Computed values

We ran PBEsol on HSE06 geometries on a Hf dopant on an Al site neighboring a Cl dopant on an O site in alpha-aluminum(III) oxide [R-3c] (charge +1, spin 1/2, about C1 symmetry, nucleus: Al with 6 O at 1.84 to 2.00 Å, 3.48 Å from the atom with the most spin) and found that its quadrupole coupling eQVzz/h of ²⁷Al is -4.51 MHz and its net spin on the atom (in its Voronoi cell) is 0.006 electrons. We ran DD-PBE0 on HSE06 geometries on a Ge dopant on an Al site neighboring a C dopant on a N site in w-aluminium nitride (charge -1, spin 1/2, about Cs symmetry, nucleus: Al with 4 N at 1.86 to 1.92 Å, 3.15 Å from the atom with the most spin) (remark: this charge is never the stable one) and found that its quadrupole coupling eQVzz/h of ²⁷Al is 4.78 MHz and its net spin on the atom (in its Voronoi cell) is 0.013 electrons.